At the r²SCAN level, LaMgGa₄ [P6/mmm] shows a γ (most stable face and termination) of 0.82 J/m^2 and an electron work function for the energetically most favorable surface orientation and termination of 3.83 eV.
According to r²SCAN, Sc₅SbTe₄ [I4/m] has a γ (most stable face and termination) of 0.35 J/m^2 and an electron work function for the energetically most favorable surface orientation and termination of 3.63 eV.